First-principles data

HSE06+BSE gives zirconium germanate (#65) an index of refraction at 589 nm (excitons included) of 2.138.

HSE06+BSE gives SrCaF4 (#129) (2 + 2 superlattice) an index of refraction at 589 nm (excitons included) of 1.554.

HSE06+BSE predicts that Cd2TaN3 (#36) has an index of refraction at 589 nm (excitons included) of 2.768.

HSE06+BSE predicts that Hf2SiGeO8 (#13) (2 + 2 superlattice) has an index of refraction at 589 nm (excitons included) of 2.039.

HSE06+BSE gives strontium astatide (#164) an index of refraction at 589 nm (excitons included) of 2.290.

HSE06+BSE predicts that CdSiN2 (#122) has an index of refraction at 589 nm (excitons included) of 2.405.